SiMe3(OH) adsorbed on bare Ru(0001) (coverage 0.99 per nm², intact) was studied in rev-vdW-DF2, where its shortest bond from adsorbate O to surface Ru equals 2.23 Å.

Within vdW-DF2, Si(nPr)(OMe)3 adsorbed on bare RuO2(110) (not dissociated, surface concentration 0.85E14 cm-2) is found to have a shortest bond from adsorbate O to surface Ru of 2.28 Å.